Crystal; Case; Method; Remark; Bader charge of Hf (ground state) [e]; Bader charge of Hf (with the core hole, counting its charge) [e]
hydroxylated monoclinic HfO2(-111), with 2.3 terminal OH and 2.3 bridging OH per nm²; "surface Hf atom (bonded to 5 O; 1.6 Å below the adsorbate-free surface's top heavy atom) beside the adsorbed product of the step O-H* + (O)2Hf(NEtMe)2* → (O)3Hf(NEtMe)* + HNEtMe (earlier: Hf(NEtMe)4 binds at O-H and loses NEtMe as HNEtMe, then the grafted group loses NEtMe as HNEtMe to another O-H), coverage 0.76 per nm²"; r²SCAN on r²SCAN+rVV10 geometries; the product may have lower forms; 2.57; 2.71